Crystal	Space group	Case	Theory	Remark	Result
gas-phase conversion of SiF₄ to SiF₃NHN(CH₃)₂ via protonolysis by (CH₃)₂NNH₂ with release of HF	-	-	r2SCAN-D4//ωB97X-D3(BJ)	-	reaction enthalpy at 298 K 68.9 kJ/mol
t-phase ZrO$_{2}$ (P42/nmc) with 6.25% La (cation-site basis) and 1.56% compensating O vacancies (O-site basis)	-	lattice-matched to the polar phase's (111) plane under -1% biaxial strain, own minimum-energy orientation, cation disorder from a single Zr$_{30}$La$_{2}$O$_{63}$ SQS	HSE06 on r2SCAN+rVV10 geometries	not checked against measurements	highest filled level relative to the polar Pca21 film's (aligned at the anions) -0.03 eV; lowest empty level relative to the polar Pca21 film's (aligned at the anions) 0.55 eV
shorted Hf$_{0.5}$Zr$_{0.5}$O$_{2}$-based FeCAP (Pca21 phase, (111) orientation) with Pt(111) electrodes	-	6 cation planes thick, ordered alloy, fcc Pt strained to fit the film, abrupt single-domain model, polarization counted from cubic fluorite, with Nb in place of all the outermost cations and 1/2 O added for each outermost cation at its top interface	r2SCAN+rVV10	not checked against measurements; an electrode reconstructed; rough, as the potential in the film isn't linear; such voltages were far off in lab checks, mostly with the wrong sign	built-in voltage (top electron barrier minus bottom, at zero displacement field) -0.51 V
gaseous Mn(SiH3)(CO)4	-	name: tetracarbonyl(silyl)manganese	PBE0-D3(BJ)//ωB97X-D3(BJ)	not checked against measurements; the double hybrid and the other functionals disagree	vertical electron affinity 2.29 eV
Ge3N4	P63/m	β-Si3N4-type structure, in tension along [2-1-10], other stresses relaxed	PBEsol	-	true tensile stress (at 15% tensile strain) 31.4 GPa; true tensile stress (at 16.2% tensile strain) 33.2 GPa; true tensile stress (at 16.9% tensile strain) 33.5 GPa
amorphous In-Ga-O with In:Ga = 3:1	-	H atom (of a hydroxyl; nearest O at 0.974 and 1.92 Å; its O has In at 2.13 Å (which has 6 O), Ga at 2.20 Å (5 O), In at 2.25 Å (6 O)) at interstitial H (charge +1; as a hydroxyl; nearest metals Ga at 2.2 Å, In at 2.6 Å, In at 2.6 Å, In at 2.7 Å and In at 2.7 Å)	r2SCAN	such values missed their lab check, which had only other elements; a learned potential made the glass	quadrupole coupling C_Q of ²H 0.265 MHz; field-gradient asymmetry η 0.03
α-cristobalite SiO2(101) with 4.9 single silanols per nm²	-	C atom (in C6H18Cl2GeSbSi2; bonded to 3 H and Si; one of 6 alike) of the adsorbed product of the step O-GeCl3* + Sb(SiMe3)3 → O-GeCl2(Sb(SiMe3)2)* + SiMe3Cl (earlier: GeCl4 binds at O-H and loses Cl as HCl), coverage 0.61 per nm²	r2SCAN on r2SCAN+rVV10 geometries	the product may have lower forms; less sure, as electrons probably drifted into a level that the hole pulls down	Bader charge of C (with the core hole, counting its charge) -1.38 e; adsorbate's gain of Bader electrons with the core hole (which overstates the charge transfer) 0.07
clean Cu$_{2}$O(111)	-	Si atom (in ClH2Si; bonded to 2 H and Cl, and to O of the surface) of reacted SiH2Cl2 (split into ClH2Si (on Cu and O) and Cl (on Cu)), 0.81 nm⁻² coverage	r2SCAN on r2SCAN+rVV10 geometries	another termination may be more stable; the surface is metastable, as it has a lower form; includes a rearrangement of the slab; other products may be lower	Bader charge of Si (ground state) 2.79 e
Si$_{0.5}$Ge$_{0.5}$(100) p(2×2) buckled-dimer surface with 13.1 Br atoms nm⁻² adsorbed on the initially clean surface	-	1.23 nm² slab cell	r2SCAN+rVV10	a rebuilt layer, which a real surface needn't reach; from a provisional projection; one random arrangement of the alloy	mean ICOHP of the intact back bonds to Ge, Si before the modification (surface Ge bonded to 1 Br of the added atoms) -4.65 eV; mean ICOHP of the intact back bonds to Ge, Si after the modification (surface Ge bonded to 1 Br of the added atoms) -4.71 eV
otherwise H-covered diamond(001)-2×1	-	reaction C2H2(g) → C2H2* (addition to dangling bonds; one C atom bonds to the bare site) at a bare C atom, neighbouring C atom carrying H, lateral cell area 1.01 nm²	ωB97M-V//r2SCAN+rVV10 with a CCSD(T) cluster correction	r2SCAN+rVV10 missed its lab check on barriers	activation barrier (from the adsorbed state) 0.31 eV; transition-state energy (relative to the separated reactants) 0.06 eV; reverse barrier 1.48 eV
ordered Hf$_{0.5}$Zr$_{0.5}$O$_{2}$	Pc	Al incorporated on the Hf sublattice complexed with La incorporated on the Hf sublattice, polar orthorhombic phase, Hf and Zr in alternate (001) planes, charge -1, spin 1/2, about C1 symmetry, nucleus: Al with 6 O at 1.88 to 2.02 Å, part of the defect, 1.88 Å from the atom with the most spin	r2SCAN on HSE06 geometries	this charge is never the stable one	quadrupole coupling eQVzz/h of ²⁷Al -5.20 MHz; net spin on the atom (in its Voronoi cell) -0.010 electrons
ordered In$_{0.75}$Al$_{0.25}$As	P$\bar{4}$3m	Sr incorporated on the In sublattice, alloy with an ordered atomic arrangement	DD-RSH-CAM	a lower state may be missing; a charge may not be stable; this method missed its lab check on levels	zero phonon line (electron capture at charge 0) 0.82 eV; relaxation energy (electron capture at charge 0) 0.19 eV; mean phonon energy (electron capture at charge 0) 19 meV; classical barrier to nonradiative capture (electron capture at charge 0) 0.51 eV; emission peak if radiative (electron capture at charge 0) 0.63 eV; emission width at 300 K (electron capture at charge 0) 0.24 eV
NH/TiN(111) (1 ML, bulk-continuation N sites)	-	Cl atom (in Cl2Ti; bonded to Ti; accepting an H bond from N; one of 2 alike) of the adsorbed product of the step N-TiCl3* + H → N-TiCl2* + HCl (earlier: TiCl4 binds at N-H and loses Cl as HCl), 1.08 nm⁻² coverage	r2SCAN+rVV10	an idealized termination; the product may have lower forms	bond length Cl-Ti 2.34 Å; hydrogen-bond length from H to its acceptor (accepted from N) 2.45 Å; height above the adsorbate-free surface's top heavy atom 2.8 Å
IrO$_{2}$	P4$_{2}$/mnm	bound Cl–vacancy pair, with the vacancy on the O site,, 3 Ir and 5 O around Cl, counting O vacancy formation relative to pure O, Cl supplied by HCl with loss of H$_{2}$	PBEsol on rescaled r2SCAN geometries	not checked against measurements	solution energy (without zero-point energy) 4.04 eV; solution energy (with zero-point energy from r2SCAN) 4.07 eV
ordered In$_{0.5}$Al$_{0.5}$P	P$\bar{4}$m2	Pd incorporated on the In sublattice	HSE06	-	emission width at 300 K (electron capture at charge 0) 0.25 eV
ALD surface step Al(CH₃CH(CH₂)CH₃)Cl₂* → AlCl₂* + CH₃CH(CH₂)CH₃* on the Al/Ru-terminated RuAl(110) slab	-	-	optB88-vdW//rev-vdW-DF2	the same calculation in rev-vdW-DF2 missed its lab check	activation barrier from the adsorbed reactant 0.59 eV; energy of the transition state relative to the gas-phase reactant -1.99 eV
diamond cubic Si	-	substitutional Au complexed with substitutional S, lowest-energy configuration for each charge state	r2SCAN	the spin is unsure	lowest principal value of the elastic dipole (positive if it expands the crystal) (charge +1, Fermi level at the valence band top) -0.7 eV; middle principal value of the elastic dipole (positive if it expands the crystal) (charge +1, Fermi level at the valence band top) -0.7 eV; highest principal value of the elastic dipole (positive if it expands the crystal) (charge +1, Fermi level at the valence band top) 7.4 eV
a regular Al-O bond near the interface of Al2O3 on GaN(0001)	-	1.1 Å into the amorphous Al2O3 from interface 2, the N face, (000-1), of GaN against Al2O3, total charge 0, reaction: Al-O + H2 → Al-H + H-O	HISS	one path at one site in one model; not checked against measurements	forward barrier 1.69 eV; reverse barrier 0.40 eV; reaction energy (final less initial state) 1.28 eV
bare zinc-blende ZnS(110)	-	etch step *Zn + *SH + HCl(g) → *Zn-Cl + H2S(g) (HCl turning SH into H2S; once the site has reacted with 1 HCl), 1.22 nm² cell	rev-vdW-DF2//r2SCAN+rVV10	not checked against measurements; the product is barely a minimum	reaction energy (from the separated reactants to the adsorbed products, before desorption) 0.16 eV
Rh atom inserted into amorphous La$_{2}$O$_{3}$	-	in charge state +1, mean value across supercells	r2SCAN+rVV10 on r2SCAN geometries	not checked against measurements; a learned potential made the glass; a lower path may be missing; the glass settles at the lowest site, which raises the barrier	barrier to migrate 10 Å from its lowest site 2.86 eV
neutral W–O bond hydrolysis in WO$_{2}$(OH)–OWO$_{2}$OH (WO$_{3}$ cluster model) in water	-	no extra explicit H2O, [etchant] = 1 M, hydrolytic pathway	ωB97M-V/SMD//B3LYP-D4	this method missed its lab check; the metal has fewer neighbors than in many solids, so may react far more easily than its film; the metal may hold too few waters; ωB97M-V's barriers on metals are below measured ones; forms with a further bridge, which can be much lower, were left out	Gibbs energy barrier at 25 °C (largest rise from the reactants or any minimum reached first) 25.5 kJ/mol; log10 of the Eyring rate per bond in s⁻¹ (25 °C, in pure water) 8.3
SiO$_{2}$/Si$_{0.75}$Ge$_{0.25}$(001) strained to Si	-	Ge atom (bonded to 4 Si at 2.41 to 2.70 Å; 2.1 Å from the defect's centre; 7.4 Å into the Si0.75Ge0.25 from the interface) at a Ge vacancy (charge -2; 6.3 Å into the Si0.75Ge0.25 from the interface) in a stack	PBEsol ΔSCF on HSE06 geometries	atoms' shifts narrowly missed their lab check; one small model of the interface; the alloy is an ordered stand-in	core-level Ge 2p binding-energy shift (relative to the same atom without the defect) -0.95 eV; initial-state part of the Ge 2p shift (relative to the same atom without the defect) -0.86 eV; final-state (screening) part of the Ge 2p shift (relative to the same atom without the defect) -0.09 eV
regular C-C bond plus F near the SiO$_{2}$-on-4H-SiC interface, polar faces, model 4	-	1.1 Å deep in 4H-SiC, interface 1, Si-face (0001) 4H-SiC/SiO$_{2}$	HSE06	one site in one model; a metastable level; the passivant doesn't stay bonded at the defect; the defect moves or rebonds away from this site; this method missed its lab check	transition level above valence band of 4H-SiC (+1/0) 1.60 eV
near-interface P_Si in the SiO$_{2}$/Si$_{3}$N$_{4}$ system	-	distance to interface 2 = 0.9 Å, in a-SiO$_{2}$, nearest neighbors 1 × N, 3 × O	r2SCAN	one site in one model; the same calculation in HSE06 missed its lab check	transition level above valence band of amorphous Si3N4 (+1/-1) 1.76 eV
amorphous In-Ga-Zn oxide (In:Ga:Zn = 1:2:1)	-	Zn atom (bonded to 4 O; 3.85 Å from the defect) at an O vacancy holding one H (charge +1; as H on metal; the missing O was bonded to 2 In and 1 Ga; nearest metals Ga at 1.9 Å, In at 2.3 Å, In at 2.3 Å, Zn at 3.0 Å and In at 3.7 Å)	r2SCAN	not checked against measurements; a learned potential made the glass; without the cell's charged background, about 0.2 eV higher per unit of positive charge; with the core hole its sign may differ	initial-state Zn 1s binding-energy shift (relative to its element's mean in the defect-free film) -0.11 eV; initial-state Zn 1s binding-energy shift (relative to the same atom without the defect) 0.07 eV
Zn2SnO4 (P4122) with Ga on 3.12% of the Zn sites (7.7×10²⁰ cm⁻³)	-	periodic array of neutral dopants, site beside 6 O, at the undoped r2SCAN lattice, site symmetry 2, no spin-orbit coupling	r2SCAN	not checked against measurements	computed band gap of the undoped host 2.006 eV
Mo(C$_{6}$H$_{6}$)$_{2}$ (g) + 12 O$_{2}$ (g) = Mo (s) + 12 CO$_{2}$ (g) + 6 H$_{2}$ (g)	-	-	optB88-vdW//rev-vdW-DF2	this method missed its lab check, putting depositions too far uphill	electronic reaction energy -48.91 eV; reaction free energy with each gas at 1 bar (200 °C) -52.28 eV; reaction free energy with each gas at 1 bar (300 °C) -52.84 eV; reaction free energy with each gas at 1 bar (400 °C) -53.43 eV
bare Ru(0001)	-	C atom (bonded to H and 2 C, and to Ru of the surface) of intact adsorbed 2,2,6,6-tetramethyl-3,5-heptanedione (enol), coverage 0.63 per nm²	r2SCAN on r2SCAN+rVV10 geometries	-	Bader charge of C (ground state) -0.19 e; Bader charge of C (with the core hole, counting its charge) -1.16 e; adsorbate's gain of Bader electrons with the core hole (which overstates the charge transfer) 0.86
gaseous Ru(CO)2(tBu-dad)	-	name: dicarbonyl(1,4-di-tert-butyl-1,4-diazabutadiene)ruthenium	PBE0-D3(BJ)//ωB97X-D3(BJ)	not checked against measurements; a ground state's spin is unsure	vertical ionization energy 6.01 eV; adiabatic ionization energy 5.80 eV; vertical electron affinity 1.50 eV; adiabatic electron affinity 1.70 eV
Ni(iPr-dad)2 adsorbed on Al-terminated Ni2Al3(10-11)	-	iPr-dad: 1,4-diisopropyl-1,4-diazabutadiene	detailed balance with unit sticking on optB88-vdW//rev-vdW-DF2	the same calculation in rev-vdW-DF2 missed its lab check on binding energies	log10 of the desorption rate constant in s⁻¹ (200 °C) -9.7; log10 of the desorption rate constant in s⁻¹ (300 °C) -4.6; log10 of the desorption rate constant in s⁻¹ (400 °C) -1.1
amorphous Ga-Zn-O with Ga:Zn = 1:1	-	O atom (bonded to 2 Ga and 2 Zn; 3.23 Å from the defect) at interstitial H (charge -1; as H on metal; nearest metals Zn at 1.7 Å, Zn at 1.7 Å, Zn at 3.2 Å, Ga at 3.3 Å and Ga at 3.3 Å)	LAK on r2SCAN geometries	such values missed their lab check; a learned potential made the glass; usually not the lowest form at this charge	quadrupole coupling C_Q of ¹⁷O -2.47 MHz
RuSi	Pm$\bar{3}$m	Rh impurity, rich limits from the elemental reference phases or the onset of spontaneous vacancy formation, neglecting secondary compound phases	r2SCAN	this method missed its lab check; this route is in doubt	equilibrium activation energy of diffusion by Ru vacancies, from its most stable site (Ru-rich) 4.99 eV; equilibrium activation energy of diffusion by Si vacancies, from its most stable site (Ru-rich) 4.72 eV; equilibrium activation energy of diffusion by Ru vacancies, from its most stable site (Si-rich) 4.72 eV; equilibrium activation energy of diffusion by Si vacancies, from its most stable site (Si-rich) 5.53 eV